Simulation summary

We ran B2GP-PLYP-D3(BJ)//ωB97X-D3(BJ) on gaseous Ti(C5Me5) (name: (pentamethylcyclopentadienyl)titanium) (remark: the doublet is spin-contaminated, so the true gap may differ much; a ground state's spin is unsure) and found that its electronic energy of the doublet relative to the quartet is 0.16 eV.
We ran r²SCAN+rVV10 on the band of the in-plane vibration of H bonded to three Ru (the higher in wavenumber of 2 such; one mode per cell) at the reacting site after the step N2H4 → NHNH2* + H* (N2H4 dissociates at a bond to H) on adsorbate-free Ru(0001) (supercell cross-section 1.0 nm²) (remark: such values missed their lab check in r2SCAN+rVV10; the product may have lower forms) and found that its harmonic wavenumber is 819 cm-1 and its harmonic wavenumber with D in place of H is 579 cm-1.
We ran binary-encounter-Bethe (BEB) theory on Hartree-Fock orbitals with an ωB97M-V threshold on gaseous InH2Ph (name: dihydrido(phenyl)indium) (remark: not checked against measurements) and found that its electron-impact ionization rate coefficient (Maxwellian electrons, kT = 2 eV) is 6.5e-16 m³/s, its electron-impact ionization rate coefficient (Maxwellian electrons, kT = 3 eV) is 4.6e-15 m³/s, its electron-impact ionization rate coefficient (Maxwellian electrons, kT = 5 eV) is 2.7e-14 m³/s and its electron-impact ionization rate coefficient (Maxwellian electrons, kT = 10 eV) is 1.3e-13 m³/s.
We ran scalar-relativistic r²SCAN on an isolated pair of neutral Mg and Nb atoms (lowest electronic state found) and found that its highest occupied orbital energy (0.5 Å apart) is -4.27 eV, its highest occupied orbital energy (0.6 Å apart) is -3.79 eV, its highest occupied orbital energy (0.7 Å apart) is -3.59 eV, its highest occupied orbital energy (0.8 Å apart) is -3.35 eV, its highest occupied orbital energy (0.9 Å apart) is -3.14 eV and its highest occupied orbital energy (1 Å apart) is -3.68 eV.